DFT results

Crystal & System & Theory & Remark & Result \\
\hline
CH$_3$CCH(ads) on Mo(321) & - & rev-vdW-DF2 & - & adsorption zero-point energy difference, adsorbed minus free state 0.03 eV; Bader net charge Q$_{ads}$ -1.13 e; Δφ on adsorption at 1.11 nm² per adsorbate -0.26 eV; maximum harmonic vibrational wavenumber of the adsorbate 2976 cm⁻¹ \\
SiH$_3$N(C(CH$_3$)(NCH$_3$))(CH$_3$) fragment on Ni–Si-terminated NiSi (111) & - & rev-vdW-DF2 & some starts fell apart, so it may be short-lived & adsorption zero-point energy difference, adsorbed minus free state 0.04 eV; Bader net charge Q$_{ads}$ -1.39 e; Δφ on adsorption at 1.16 nm² per adsorbate -1.04 eV; maximum harmonic vibrational wavenumber of the adsorbate 3025 cm⁻¹ \\
AlH$_2$(Me-amd) fragment at the Al/Ir-terminated IrAl (110) surface & Me-amd: N,N'-dimethylacetamidinate & rev-vdW-DF2 & a bond is so stretched that an adsorbate may be little more than its pieces & adsorption zero-point energy difference, adsorbed minus free state 0.03 eV; Bader net charge Q$_{ads}$ 0.96 e; Δφ on adsorption at 1.02 nm² per adsorbate -1.86 eV; maximum harmonic vibrational wavenumber of the adsorbate 3059 cm⁻¹ \\
SiBr$_2$Cl$_2$ adsorbed on the Si-terminated TaSi$_2$(10$\bar{1}$2) surface & - & rev-vdW-DF2 & - & adsorption zero-point energy difference, adsorbed minus free state 0.02 eV; Bader net charge Q$_{ads}$ -0.04 e; Δφ on adsorption at 1.53 nm² per adsorbate -0.09 eV; maximum harmonic vibrational wavenumber of the adsorbate 580 cm⁻¹ \\